Calculated properties

hexagonal Ti3MoCo3Al (space group P-6m2, No. 187)
functional: r²SCAN
lattice constant a: 5.711 Å
lattice constant c: 3.878 Å
density: 6.720 g/cm³
mean distance to the nearest neighbour: 2.530 Å

Sb2SeS2, sheet, +3% biaxial strain in its plane
functional: r²SCAN
ionization energy: 5.55 eV

monoclinic La3Ru2Si3 (space group C2/m, No. 12)
functional: GGA-PBEsol
remark: without LO-TO splitting
highest zone-center phonon frequency: 420 cm-1

tetragonal Co2Pt2PdNi (space group P4mm, No. 99), +0.75% biaxial strain in the (001) plane
functional: GGA-PBEsol
calculated band gap: 0.00 eV